Computed values

When ScLa3O6 [Ia-3] is calculated with NEVPT2, the energy of the ⁴T2 crystal-field band of trivalent chromium is 1.65 eV and the E(⁴T_1(F)) of Cr³⁺ is 2.58 eV.
We ran DFT-PBEsol on AlNiNd [P-62m] and found that its atomic volume is 19 A^3/atom.